First-principles data

crystal & symmetry & functional & largest spin moment on one atom [μB] \\
\hline
In₂MnSnTe₄ & I4̄2m, #121 & PBEsol & 4.033 \\